Computed values

With HSE06, we obtain for BaSrPd$_2$As$_2$ (P-3m1) a volume of 24.9 Å³/atom.

With OFR2, we obtain for Ti$_3$Al$_5$ (Fmm2) a volume of 16.1 Å³/atom.